## amorphous In-Zn-O with In:Zn = 1:1, O atom (bonded to 3 In and 1 Zn at 1.95 to 2.30 Å), defect-free, quenched sample 3
DFT-r2SCAN results
remark: such values missed their lab check; a learned potential made the glass
¹⁷O quadrupolar coupling constant C_Q: -1.83 MHz
quadrupolar asymmetry: 0.49

## amorphous In-Zn oxide (In:Zn = 2:1), O atom (bonded to 3 In and 1 Zn at 2.03 to 2.24 Å), defect-free, quenched sample 2
DFT-r2SCAN results
remark: such values missed their lab check; a learned potential made the glass
¹⁷O quadrupolar coupling constant C_Q: -1.88 MHz
quadrupolar asymmetry: 0.76

## amorphous indium gallium zinc oxide with an atomic ratio of In:Ga:Zn = 5:1:6, O atom (of a hydroxyl; neighbours Zn at 2.10 Å (which has 4 O), In at 2.25 Å (6 O), In at 2.32 Å (6 O); H at 0.973 Å; 0.97 Å from the defect) at interstitial H (charge +1; as a hydroxyl; nearest metals Zn at 2.3 Å, Zn at 2.5 Å, In at 2.5 Å, In at 2.7 Å and In at 2.9 Å)
HSE06 on r2SCAN geometries results
remark: such values missed their lab check; a learned potential made the glass
¹⁷O quadrupolar coupling constant C_Q: -6.33 MHz
quadrupolar asymmetry: 0.32

## amorphous indium gallium zinc oxide with an atomic ratio of In:Ga:Zn = 3:1:2, O atom (bonded to 2 In and 1 Ga; 2.82 Å from the defect) at interstitial H (charge -1; as a hydroxyl; nearest metals Zn at 2.4 Å, Zn at 2.4 Å, In at 2.6 Å, In at 2.7 Å and In at 2.9 Å)
LAK on r2SCAN geometries results
remark: such values missed their lab check; a learned potential made the glass; the structure isn't a minimum in HSE06; it may ionize in a larger cell; metals trap two of the electrons, and in HSE06 such forms are almost never as stable as charge +1; includes a lasting rearrangement of the glass
¹⁷O quadrupolar coupling constant C_Q: 3.84 MHz

## amorphous In-Zn-O with In:Zn = 1:2, O atom (bonded to 2 In and 2 Zn; 3.27 Å from the defect) at an O vacancy (charge 0; the missing O was bonded to 2 In and 2 Zn; nearest metals In at 2.0 Å, Zn at 2.0 Å, Zn at 2.1 Å, In at 2.4 Å and Zn at 3.4 Å)
LAK on r2SCAN geometries results
remark: such values missed their lab check; a learned potential made the glass; it may ionize in a larger cell; the sign means little, as η is near 1
¹⁷O quadrupolar coupling constant C_Q: 1.07 MHz

## amorphous indium gallium zinc oxide with an atomic ratio of In:Ga:Zn = 3:1:1, O atom (bonded to 3 In; 3.59 Å from the defect) at an O vacancy (charge 0; the missing O was bonded to 1 In and 2 Ga; nearest metals Ga at 1.6 Å, In at 1.7 Å, Ga at 2.4 Å, Zn at 2.6 Å and In at 3.4 Å)
LAK on r2SCAN geometries results
remark: such values missed their lab check; a learned potential made the glass
¹⁷O quadrupolar coupling constant C_Q: 2.82 MHz

## amorphous InGaZnO₄, O atom (bonded to 1 Ga and 2 Zn; to 1 In, 1 Ga and 2 Zn without the defect; 2.96 Å from the defect) at an O vacancy holding one H (charge +1; as H on metal; the missing O was bonded to 1 Ga and 2 Zn; nearest metals Ga at 1.7 Å, Zn at 2.2 Å, Zn at 2.3 Å, Ga at 3.2 Å and Ga at 3.4 Å)
LAK on r2SCAN geometries results
remark: such values missed their lab check; a learned potential made the glass; the sign means little, as η is near 1
¹⁷O quadrupolar coupling constant C_Q: 3.39 MHz

## amorphous indium gallium zinc oxide with an atomic ratio of In:Ga:Zn = 2:1:1, O atom (bonded to 3 In and 1 Zn; 3.87 Å from the defect) at an O vacancy holding two H (charge +2; as one H on metal and a hydroxyl; the missing O was bonded to 1 In, 1 Ga and 2 Zn; nearest metals In at 1.8 Å, Zn at 2.0 Å, Zn at 2.2 Å, Ga at 2.4 Å and Zn at 3.6 Å)
LAK on r2SCAN geometries results
remark: such values missed their lab check; a learned potential made the glass
¹⁷O quadrupolar coupling constant C_Q: -3.23 MHz